Calculated properties

When a (110)-oriented surface of Sc3CP (Cmcm) (t_film = 6.6 Å) is calculated with HSE06, the work function is 3.45 eV.
We ran HSE12 on a (110)-oriented surface of MoPAs (C2/m) (t_film = 11.8 Å) and found that its work function is 4.85 eV.
When a thin (100)-oriented layer of intermetallic BaAu2InSn (about 9 Å thick, with platinum in place of the outermost gold) is calculated with BEEF-vdW, the work function is 3.84 eV.
We ran HSE06 on a (11-20) film of Ba2AuCu (about 9 Å thick, with Li for the outermost Au) and found that its work function is 2.53 eV.
When a (101)-oriented surface of intermetallic NbRh (P4/mmm) (t_film = 11.4 Å) is calculated with HSE12s+SOC (remark: doubtful: the cells may differ in a second way, such as a distortion that only some of them made, so their differences needn't come from the stated change), the work function is 4.32 eV.
We ran HSE06 on a (100)-oriented surface of intermetallic In2Sn5 (Immm) (t_film = 6.7 Å) and found that its work function is 4.09 eV.
We ran HSE06 on a (100)-oriented surface of strontium iridium oxide Sr2IrO3 (Immm) (t_film = 7.3 Å) and found that its work function is 2.14 eV.
We ran r2SCAN on a (110)-oriented surface of intermetallic TiMnFeCo (F-43m) (t_film = 4.0 Å) (remark: doubtful) and found that its work function is 4.54 eV.
When a (11-20) film of La3ZnN (about 11 Å thick (on the ordered crystal's own axes)) is calculated with SG4, the work function is 2.09 eV.
When the (10-10) surface of BaPd2Ga (P63/mmc) (7.6 Å film) is calculated with HSE06, the work function is 3.01 eV.
We ran r2SCAN on a (11-20)-oriented surface of intermetallic Ta4Mo3 (R3m) (t_film = 11.3 Å) and found that its work function is 4.70 eV.
As measured, TiSi2 (Fddd) has a work function of 3.95 eV. We ran PBEsol on a (0001)-oriented surface of C40 TiSi2 (t_film = 6.5 Å) and found that its work function is 3.82 eV.
We ran PBEsol on a (100)-oriented surface of intermetallic PdZn3 (I4/mmm) (t_film = 5.7 Å) and found that its work function is 4.42 eV.
We ran PBEsol on the (110) surface of Pt2Ni8Ga (C2/m) (3.5 Å film) and found that its work function is 5.01 eV.
We ran r2SCAN on a (001)-oriented surface of tantalum cobalt boride TaCo2B4 (Immm) (t_film = 12.4 Å) and found that its work function is 5.01 eV.
We ran HSE06 on Sc substituting for Hf in a sheet of HfSn2Se6 (1 in 4) and found that its work function is 6.62 eV.
When a (10-10)-oriented surface of intermetallic Sc4Ni2ZnGa (R-3m) (t_film = 6.6 Å) is calculated with HSEsol, the work function is 3.35 eV.
When a (100)-oriented surface of intermetallic Pt2CuAl (I4/mmm) (t_film = 9.9 Å) is calculated with PBEsol, the work function is 5.00 eV.
When a thin (001)-oriented layer of gold bismuth telluride AuBiTe (≈10-Å-thick layer with the outermost Bi substituted by Sb, indices in the ordered crystal's lattice basis) is calculated with PBEsol, the work function is 4.54 eV.
We ran BEEF-vdW on the (110) surface of Cu3BiS4 (Pmn21) (9.9 Å film) and found that its work function is 5.16 eV.
When a thin (100)-oriented layer of barium cobalt silicide BaCoSi2 (~10 Å thick, indexed on the ordered crystal's axes) is calculated with HISS, the work function is 3.01 eV.
We ran vdW-DF3-opt2 on the (11-20) surface of RuRh2Pd (R-3m) (9.4 Å film) and found that its work function is 4.96 eV.
We ran N12-SX on a (110)-oriented surface of intermetallic CaYIr (F-43m) (t_film = 11.9 Å) and found that its work function is 2.85 eV.
We ran GAM on a (110)-oriented surface of Ge3Te4 (C2/m) (t_film = 11.4 Å) and found that its work function is 4.63 eV.